DFT results

Within r2SCAN+rVV10, the etch step *ZrF + HF(g) → *ZrF-F + H (on 1 O) (HF splitting its H-F bond; once the site has reacted with 1 HF) on pristine monoclinic ZrO2(-111) (lateral cell area of 1.33 nm²) (remark: the saddle covers only a later part of the step) is found to have an interatomic Zr-F distance in the activated complex (bond made by the reaction) of 2.77 Å, a r(F-H) at the TS, bond broken of 1.92 Å and a lower bound on ν‡, the imaginary frequency at the saddle point of 89 cm-1.